Fr2NbBr5Cl [I4mm] by r2SCAN+rVV10 shifted to the HSE06 gap → ordinary refractive index at 589 nm 2.00, refractive index n in the crystallographic c direction at λ = 589 nm 2.02
K3H2I [P-3m1] by r2SCAN shifted to the HSE06 gap+SOC → ordinary refractive index at 589 nm 1.71, refractive index n in the crystallographic c direction at λ = 589 nm 1.73
monoclinic Cs₃AgSe [P2₁/m] by r2SCAN+rVV10 shifted to the HSE06 gap → refractive index n along [010] at λ = 589 nm 0.91, refractive index at 589 nm normal to the bc plane 2.28, refractive index n in the crystallographic c direction at λ = 589 nm 2.34
monoclinic K₃Ti₈O₁₇ [Cm] by r2SCAN+U shifted to the HSE06 gap → refractive index at 589 nm normal to the bc plane 1.49, refractive index n along [010] at λ = 589 nm 2.05, refractive index n in the crystallographic c direction at λ = 589 nm 2.33
orthorhombic Sr₂Np₂N₅ [Ima2] by r2SCAN shifted to the HSE06 gap → real part of the refractive index for E ∥ a at 589 nm 3.83, refractive index n along [010] at λ = 589 nm 3.75, refractive index n in the crystallographic c direction at λ = 589 nm 3.54
Li7Mn5O12 [P-1] by r2SCAN+U shifted to the HSE06 gap → index of refraction at 589 nm for light polarized 17° from the c-axis 2.10, refractive index at 589 nm in a direction 57° from the b axis 2.24, n (λ = 589 nm, E at 28° to a) 2.35
monoclinic Nd₄N₂Se₃ [C2/c] by r2SCAN shifted to the HSE06 gap → index of refraction at 589 nm for light polarized 42° from the c-axis 2.78, n (λ = 589 nm, E at 42° to a) 2.86, refractive index n along [010] at λ = 589 nm 2.87
monoclinic Li₃In₃CrCl₈ [C2/m] by r2SCAN+U shifted to the HSE06 gap → index of refraction at 589 nm for light polarized 46° from the c-axis 2.09, refractive index n along [010] at λ = 589 nm 2.12, n (λ = 589 nm, E at 15° to a) 2.12
monoclinic CaPbGeO₅ [C2/c] by r2SCAN shifted to the HSE06 gap → refractive index at 589 nm for light polarized almost perpendicular to the bc plane 1.98, refractive index n along [010] at λ = 589 nm 2.01, index of refraction at 589 nm for light polarized 5° from the c-axis 2.02
tetragonal BaAl₂Te₄ [I4/m] by r2SCAN+rVV10 shifted to the HSE06 gap → ordinary refractive index at 589 nm 2.79, refractive index n in the crystallographic c direction at λ = 589 nm 2.96
triclinic PaHBr₆ [P1̄] by r2SCAN+rVV10 shifted to the HSE06 gap → refractive index at 589 nm in a direction 39° from the b axis 1.90, n (λ = 589 nm, E at 32° to a) 2.05, refractive index at 589 nm in a direction 51° from the b axis 2.18
orthorhombic HgCr₂Se₃S [Imm2] by r2SCAN shifted to the HSE06 gap → real part of the refractive index for E ∥ a at 589 nm 3.94, refractive index n along [010] at λ = 589 nm 3.84, refractive index n in the crystallographic c direction at λ = 589 nm 3.97
trigonal SrZnBiH [P3m1] by r2SCAN shifted to the HSE06 gap → ordinary refractive index at 589 nm 4.05, refractive index n in the crystallographic c direction at λ = 589 nm 3.35
triclinic Ba₃Si₂B₆O₁₆ [P1̄] by r2SCAN shifted to the HSE06 gap → refractive index at 589 nm in a direction 14° from the b axis 1.68, index of refraction at 589 nm for light polarized 44° from the c-axis 1.69, n (λ = 589 nm, E at 32° to a) 1.70
Ba2Ag2TeSe2 [C2/m] by r2SCAN+rVV10 shifted to the HSE06 gap → n (λ = 589 nm, E at 42° to a) 2.81, refractive index n along [010] at λ = 589 nm 2.87, index of refraction at 589 nm for light polarized 23° from the c-axis 3.13
monoclinic Rb₃Ho₂YS₆ [C2/m] by r2SCAN+rVV10 shifted to the HSE06 gap → RI (λ = 589 nm, ⊥ ab plane) 2.17, refractive index n along [010] at λ = 589 nm 2.27, real part of the refractive index for E ∥ a at 589 nm 2.27
Cs3Ca2USe6 [C2/m] by r2SCAN+rVV10 shifted to the HSE06 gap → RI (λ = 589 nm, ⊥ ab plane) 2.32, n (λ = 589 nm, E at 6° to a) 2.40, refractive index at 589 nm in a direction 5° from the b axis 2.40
trigonal LaCrSeO₆ [P3̄1c] by r2SCAN+U shifted to the HSE06 gap → ordinary refractive index at 589 nm 2.05, refractive index n in the crystallographic c direction at λ = 589 nm 1.97
monoclinic LiAcMgSe₃ [P2₁/m] by r2SCAN shifted to the HSE06 gap → n (λ = 589 nm, E at 52° to a) 2.52, index of refraction at 589 nm for light polarized 36° from the c-axis 2.59, refractive index n along [010] at λ = 589 nm 2.61
triclinic Zn₂B₂O₅ [P1̄] by r2SCAN shifted to the HSE06 gap → n (λ = 589 nm, E at 33° to a) 1.71, refractive index at 589 nm in a direction 45° from the b axis 1.77, index of refraction at 589 nm for light polarized 51° from the c-axis 1.79
triclinic C₁₆H₃₄Cu₂N₈O₂PtS₄ [P1̄] by r2SCAN+rVV10 shifted to the HSE06 gap → refractive index at 589 nm in a direction 35° from the b axis 1.68, index of refraction at 589 nm for light polarized 49° from the c-axis 1.88, n (λ = 589 nm, E at 26° to a) 1.90
rhombohedral ZnNiF₆ [R3̄] by r2SCAN+U shifted to the HSE06 gap → ordinary refractive index at 589 nm 2.03, refractive index n in the crystallographic c direction at λ = 589 nm 2.08
monoclinic Pt₂SnO₆ [C2/m] by r2SCAN+rVV10 shifted to the HSE06 gap → index of refraction at 589 nm for light polarized 41° from the c-axis 2.12, n (λ = 589 nm, E at 43° to a) 2.63, refractive index n along [010] at λ = 589 nm 2.67
monoclinic AgSc(CO₃)₂ [C2/c] by r2SCAN shifted to the HSE06 gap → refractive index n along [010] at λ = 589 nm 1.82, index of refraction at 589 nm for light polarized 4° from the c-axis 1.84, refractive index at 589 nm for light polarized almost perpendicular to the bc plane 1.92
orthorhombic LiHoZrS₄ [Imma] by r2SCAN shifted to the HSE06 gap → real part of the refractive index for E ∥ a at 589 nm 2.85, refractive index n along [010] at λ = 589 nm 2.58, refractive index n in the crystallographic c direction at λ = 589 nm 2.75
monoclinic Pb₂CdO₂BrCl [Cm] by r2SCAN+rVV10 shifted to the HSE06 gap → index of refraction at 589 nm for light polarized 57° from the c-axis 2.23, n (λ = 589 nm, E at 24° to a) 2.27, refractive index n along [010] at λ = 589 nm 2.29
monoclinic BaSrSiSe₄ [P2₁/m] by r2SCAN+rVV10 shifted to the HSE06 gap → refractive index at 589 nm normal to the bc plane 2.41, refractive index n along [010] at λ = 589 nm 2.43, refractive index n in the crystallographic c direction at λ = 589 nm 2.47
triclinic C₁₂H₁₀CuN₁₂ [P1̄] by r2SCAN+rVV10 shifted to the HSE06 gap → refractive index at 589 nm in a direction 55° from the b axis 1.58, index of refraction at 589 nm for light polarized 37° from the c-axis 1.86, n (λ = 589 nm, E at 33° to a) 1.91
Sr6N3I2Cl [P-3m1] by r2SCAN+rVV10 shifted to the HSE06 gap → ordinary refractive index at 589 nm 2.28, refractive index n in the crystallographic c direction at λ = 589 nm 2.33
triclinic C₉H₉ClCuN₅ [P1̄] by r2SCAN+rVV10 shifted to the HSE06 gap → refractive index at 589 nm in a direction 40° from the b axis 1.58, n (λ = 589 nm, E at 24° to a) 1.92, index of refraction at 589 nm for light polarized 43° from the c-axis 2.05
monoclinic SrSnBr₄ [C2/m] by r2SCAN+rVV10 shifted to the HSE06 gap → refractive index at 589 nm for light polarized almost perpendicular to the bc plane 2.06, index of refraction at 589 nm for light polarized 3° from the c-axis 2.15, refractive index n along [010] at λ = 589 nm 2.15
C11H11N5O7 [P-1] by r2SCAN+rVV10 shifted to the HSE06 gap → n (λ = 589 nm, E at 33° to a) 1.51, index of refraction at 589 nm for light polarized 40° from the c-axis 2.16, refractive index at 589 nm in a direction 56° from the b axis 2.33